{"formula": "unsupported (101) nanosheet comprising 5 cationic layers of t-Hf0.5Zr0.5O2 (P42/nmc)", "case": "indexed on a 3.6 × 3.6 × 5.2 Å cell, Hf and Zr in alternate planes, with 1 H2O taken up on each face per 45 Å² cell", "xc": "one-shot HSE06 on r2SCAN+rVV10 orbitals and geometries", "remark": "not checked against measurements; sensitive to the arrangement of H", "ionisation energy minus that of the adsorbate-free film (taken from the bulk valence band edge, mean of both sides) [eV]": -0.41}
{"formula": "a free-standing (010) film of 6 cation layers cut from polar orthorhombic (Pca21) HfO2", "case": "polar axis c, with 2 H2O taken up on each face per 26 Å² cell", "xc": "one-shot HSE06 on r2SCAN+rVV10 orbitals and geometries", "remark": "not checked against measurements; sensitive to the arrangement of H", "ionisation energy minus that of the adsorbate-free film (taken from the bulk valence band edge, mean of both sides) [eV]": -0.59}
{"formula": "unsupported (010) nanosheet comprising 8 cationic layers of orthorhombic Pca21-ZrO2", "case": "polar axis c, with 2 H2O taken up on each face per 27 Å² cell", "xc": "one-shot HSE06 on r2SCAN+rVV10 orbitals and geometries", "remark": "not checked against measurements; sensitive to the arrangement of H", "ionisation energy minus that of the adsorbate-free film (taken from the bulk valence band edge, mean of both sides) [eV]": -0.41}
{"formula": "isolated slab of 6 cation layers cut parallel to the (001) plane of β-Ga2O3 (space group C2/m)", "case": "indexed on a 12.2 × 3.0 × 5.8 Å cell, 2×1 cell, with 2 NH3 taken up on each face per 37 Å² cell", "xc": "one-shot HSE06 on r2SCAN+rVV10 orbitals and geometries", "remark": "not checked against measurements; sensitive to the arrangement of H", "ionisation energy minus that of the adsorbate-free film (taken from the bulk valence band edge, mean of both sides) [eV]": -3.36}
{"formula": "cubic MgO (100) slab model (rock salt, Fm-3m, 8 cation layers, no substrate)", "case": "2×2 cell, with 2 NH3 taken up on each face per 35 Å² cell", "xc": "one-shot HSE06 on r2SCAN+rVV10 orbitals and geometries", "remark": "not checked against measurements; sensitive to the arrangement of H", "ionisation energy minus that of the adsorbate-free film (taken from the bulk valence band edge, mean of both sides) [eV]": -1.90}
{"formula": "a free-standing (11-20) film of 6 cation layers cut from α (corundum, R-3c) Al2O3", "case": "indexed on a 4.8 × 4.8 × 13.0 Å cell, with 1 NH3 taken up on each face per 36 Å² cell", "xc": "one-shot HSE06 on r2SCAN+rVV10 orbitals and geometries", "remark": "not checked against measurements; sensitive to the arrangement of H", "ionisation energy minus that of the adsorbate-free film (taken from the bulk valence band edge, mean of both sides) [eV]": -2.13}
{"formula": "free-standing (001)-oriented anatase TiO2 film (I41/amd, 6 cation layers thick)", "case": "2×2 cell, with 3 NH3 taken up on each face per 57 Å² cell", "xc": "one-shot HSE06 on r2SCAN+rVV10 orbitals and geometries", "remark": "not checked against measurements; sensitive to the arrangement of H", "ionisation energy minus that of the adsorbate-free film (taken from the bulk valence band edge, mean of both sides) [eV]": -1.92}
{"formula": "free-standing SnO2(100) (α-PbO2-type parent phase, Pbcn, No. 60, thickness of 6 cation layers)", "case": "indexed on a 4.7 × 5.7 × 5.2 Å cell, with 2 HF taken up on each face per 30 Å² cell", "xc": "one-shot HSE06 on r2SCAN+rVV10 orbitals and geometries", "remark": "not checked against measurements; sensitive to the arrangement of H", "ionisation energy minus that of the adsorbate-free film (taken from the bulk valence band edge, mean of both sides) [eV]": -0.29}
{"formula": "c-CeO2(100) (fluorite, Fm-3m, free-standing slab, 6 cation layers)", "case": "with 1 NH3 taken up on each face per 29 Å² cell", "xc": "one-shot HSE06 on r2SCAN+rVV10 orbitals and geometries", "remark": "not checked against measurements; sensitive to the arrangement of H", "ionisation energy minus that of the adsorbate-free film (taken from the bulk valence band edge, mean of both sides) [eV]": -1.19}